First-principles data

r²SCAN+rVV10 predicts that the (010) face of SrS2 (No. 15) (4.5 Å thick film) has an ionization potential of 5.19 eV.
WC gives the (10-11) face of KCaBr3 (No. 148) (12.5 Å thick film) an ionization potential of 5.96 eV.
HISS gives the (100) face of YAgS2 (No. 10) (19.4 Å thick film) an ionization potential of 5.80 eV.
HSE06 predicts that the (001) face of AuAlS2 (No. 15) (8.8 Å thick film) has an ionization potential of 6.30 eV.
HSE12s predicts that the (11-20) surface of LaNiO6I (P312) (10.4 Å film) has an ionization potential of 7.21 eV.
r²SCAN predicts that the (10-10) surface of K2AgNiBr6 (R-3) (6.3 Å film) has an ionization potential of 6.37 eV.
HSE06 predicts that the (11-20) face of La2PAs (No. 166) (4.3 Å thick film) (remark: doubtful: this k-mesh is coarse for a metal) has an ionization potential of 3.90 eV.
HSE06 predicts that a (11-20) thin film of KRhF6 (approx. thickness 8 Å, Cl instead of the outermost F) has an ionization potential of 7.55 eV.